InB3PBi3 in Pmm2 by r2SCAN → density 7.862 g/cc, ⟨d_NN⟩ 2.287 angstrom, a-axis lattice constant 3.627 angstrom, b 8.645 angstrom, unit cell dimension c 5.424 angstrom
Rh2CoAl2 in I4/mmm by r2SCAN → density 7.814 g/cc, ⟨d_NN⟩ 2.536 angstrom, a-axis lattice constant 3.136 angstrom, unit cell dimension c 13.77 angstrom, average nearest-neighbor distance at the 14-coordinate Rh site 2.780 angstrom
LaTlTe2 in R-3m by r2SCAN → density 6.486 g/cc, ⟨d_NN⟩ 3.312 angstrom, a-axis lattice constant 4.671 angstrom, unit cell dimension c 24.33 angstrom, average nearest-neighbor distance at the 6-coordinate Te site 3.379 angstrom
rock-salt LuBi in Fm-3m, -1.5% uniaxial strain along [001] by PBEsol → density 11.20 g/cc, ⟨d_NN⟩ 3.020 angstrom, shortest bond length from Lu to its first coordination sphere 3.020 angstrom, first-shell Lu bond distance (max.) 3.071 angstrom, average transverse strain 0.143 %
CdZn4Se3Te2 in Cm by r2SCAN → density 5.517 g/cc, ⟨d_NN⟩ 2.519 angstrom, a-axis lattice constant 13.87 angstrom, b 4.187 angstrom, unit cell dimension c 10.33 angstrom, conventional-cell β 119.7 degrees
As4Se3 in R-3m by r2SCAN+D3(BJ) → density 5.609 g/cc, ⟨d_NN⟩ 2.610 angstrom, a-axis lattice constant 3.754 angstrom, unit cell dimension c 78.09 angstrom, mean first-shell distance ⟨R⟩ for the As site 2.639 angstrom
Ir3Au2 in R-3m by r2SCAN → density 20.83 g/cc, ⟨d_NN⟩ 2.731 angstrom, a-axis lattice constant 2.786 angstrom, unit cell dimension c 34.53 angstrom, average nearest-neighbor distance at the 12-coordinate Au site 2.818 angstrom
MoMnIrGe in F-43m, -1% [001] uniaxial strain by PBEsol (remark: doubtful) → density 12.67 g/cc, ⟨d_NN⟩ 2.606 angstrom, shortest bond length from Ir to its first coordination sphere 2.606 angstrom, first-shell Ir bond distance (max.) 2.606 angstrom, average transverse strain 0.367 %
Ni5Cu4Ge2Sb in P3m1 by r2SCAN (remark: doubtful: the cells may differ in a second way, such as a distortion that only some of them made, so their differences needn't come from the stated change) → density 9.131 g/cc, ⟨d_NN⟩ 2.433 angstrom, a-axis lattice constant 4.028 angstrom, unit cell dimension c 10.54 angstrom, mean first-shell distance ⟨R⟩ for the Ge site 2.639 angstrom
Fe2Co4AlZn in P4/nmm by r2SCAN → density 8.045 g/cc, ⟨d_NN⟩ 2.443 angstrom, a-axis lattice constant 4.010 angstrom, unit cell dimension c 11.29 angstrom, average nearest-neighbor distance at the 8-coordinate Zn site 2.457 angstrom
LiO2Br in P42/ncm by rev-vdW-DF2 → density 3.507 g/cc, ⟨d_NN⟩ 1.830 angstrom, a-axis lattice constant 4.847 angstrom, average nearest-neighbor distance at the 2-coordinate Br site 1.783 angstrom
PtPdGe2Si2 in R-3m by r2SCAN → density 8.145 g/cc, ⟨d_NN⟩ 2.536 angstrom, a-axis lattice constant 4.198 angstrom, unit cell dimension c 20.15 angstrom, average nearest-neighbor distance at the 8-coordinate Pt site 2.567 angstrom
Pb2LiCuS2F2 in P-4m2 by r2SCAN → density 7.075 g/cc, ⟨d_NN⟩ 2.460 angstrom, a-axis lattice constant 3.972 angstrom, unit cell dimension c 8.731 angstrom, average nearest-neighbor distance at the 8-coordinate Li site 2.607 angstrom
Cu6Sn2BiSb in P-6m2 by r2SCAN → density 8.631 g/cc, ⟨d_NN⟩ 2.561 angstrom, a-axis lattice constant 4.434 angstrom, unit cell dimension c 10.73 angstrom, average nearest-neighbor distance at the 8-coordinate Sn site 2.808 angstrom
TaNb3B4 in Pm-3m, +1.6% [110] uniaxial strain by r2SCAN → density 8.500 g/cc, ⟨d_NN⟩ 2.297 angstrom, shortest bond length from B to its first coordination sphere 2.297 angstrom, first-shell B bond distance (max.) 2.312 angstrom, average transverse strain -0.398 %
Fe6PtPd in Cm by PBEsol → density 10.68 g/cc, ⟨d_NN⟩ 2.589 angstrom, a-axis lattice constant 10.39 angstrom, b 7.336 angstrom, unit cell dimension c 8.211 angstrom, conventional-cell β 108.4 degrees